Simulation summary

Within DFT-r2SCAN, Y2PS (P4/mmm) is found to have an ε1 at 633 nm of 1.5 and an ε2 at 633 nm of 1.7.
PbFeO3 (R-3) was studied in r2SCAN+U, where its Fe-site μ_spin magnitude (incl. SOC) equals 3.92 μ_B and its net μ_spin (SOC) equals 4.10 μB per formula unit.
cubic LaRh4In (F-43m) was studied in DFT-r2SCAN, where its cell volume per atom equals 17.8 Å3/atom.
tetragonal SrIr3Ga4 (P4/mmm) was studied in DFT-r2SCAN, where its colour parameter L* equals 80, its CIELAB a* equals 1, its yellowness (b*) equals 1 and its CIELAB chroma C* equals 1.
tetragonal Dy5Ir4Si10 (P4/mbm) was studied in DFT-r2SCAN, where its cell volume per atom equals 17.8 Å3/atom.
tetragonal K2VBr2Cl4 (I4/m) was studied in r2SCAN+U+rVV10, where its occupation n_3p per Cl atom equals 5.5 and its chlorine 3p band centre (filled states only, valence band top at zero) equals -2.07 eV.
monoclinic SnTe2S6 (C2/m) was studied in r2SCAN+rVV10, where its in-plane electron mass equals 0.22 mₑ, its electron effective mass mn* (density of states) equals 0.54 mₑ, its effective density of states at the conduction band edge at 300 K equals 9.9e+18 cm^-3, its energy offset of the second conduction band from the first equals 0.15 eV, its valence-band hole effective mass equals 1.0 mₑ and its hole effective mass parallel to the layers equals 0.77 mₑ.
Within DFT-r2SCAN, monoclinic Y2IrCu (P2_1/m) is found to have a N(EF) including spin-orbit coupling of 0.76 per eV per atom and a cohesive energy Ec including the spin-orbit interaction of 5.24 eV atom⁻¹.
monoclinic PdCu3Al2 (C2/m) was studied in DFT-r2SCAN, where its ε1 at 633 nm equals -7.9 and its ε2 at 633 nm equals 8.7.
rhombohedral La4MgZn2Al (R-3m) was studied in DFT-r2SCAN (remark: metallic, and in good metals electrons carry most of the heat), where its Pugh ratio (K/G) equals 1.89, its longitudinal wave velocity equals 3.66 km/s, its transverse wave speed cT equals 2.04 km/s, its average speed of sound equals 2.27 km/s, its θD equals 223 K and its minimum lattice thermal conductivity equals 0.47 W/m·K.
Within r2SCAN+rVV10, orthorhombic LaTe2S (Cmcm) is found to have an elastic modulus c11 of 121 GPa, an elastic modulus c12 of 8.3 GPa, an elastic modulus c13 of 75.8 GPa, an elastic modulus c22 of 62.4 GPa, an elastic modulus c23 of 8.7 GPa and an elastic modulus c33 of 120 GPa.
Within DFT-r2SCAN, monoclinic Fr2Rb3AtO6 (C2/m) is found to have an energy separation between the two highest valence bands of 0.00 eV.